Computed values

La on Hf's site next to Y on Zr's site in HfZrO4 (Pc) (polar orthorhombic phase, Hf and Zr in alternate (001) planes, charge 0) was studied in r²SCAN (remark: such values missed their lab check, which had only other elements; the frozen core may make Hf's shifts 10 to 20% too large), where its initial-state Hf 4f binding-energy shift from the perfect crystal (one atom 3.0 Å from the defect's centre) equals -0.02 eV.